Calculations on Ga randomly substituted for Al in cubic ruthenium aluminide (space group Pm-3m) (12% of Al sites, equivalent to 6.1 per 100 total lattice sites, no thermal vibrations, isotropic average) with PBEsol + Kubo-Greenwood (remark: the extrapolation to zero broadening is over 20% unsure) yield a ρ_res of 2.2 μΩ-cm and a specific residual resistivity of the defects ρ_0/c of 0.36 μΩ cm per % of sites.